Computed values

Calculations on a parallel bilayer of SnSe2 on GaSe in AbbA AbC stacking (anion positions in capital letters, lowest plane first, strained to remove the lattice mismatch) with HSE06-D3(BJ) on r2SCAN+rVV10 geometries (remark: not checked against measurements; sensitive to the layer spacing, which this method didn't relax) yield an energy relative to AbbA BcA stacking of 114.19 meV per unit cell. With r2SCAN+rVV10, we obtain for a parallel bilayer of CdI2-type CaCl2 on InSe in AbbA CaB stacking (anion positions in capital letters, lowest plane first, strained to remove the lattice mismatch) (remark: not checked against measurements) an energy relative to AbbA BcA stacking of -3.88 meV per unit cell, an interlayer spacing between the facing atomic planes of 3.056 Å, an electrostatic potential step (vacuum above minus below) of 40.5 mV, an interlayer shear mode of rigid layers of 18.8 cm-1, an interlayer breathing mode of rigid layers of 31.7 cm-1 and an electron transfer from the lower layer to the upper of -1.20 ×10¹² cm⁻².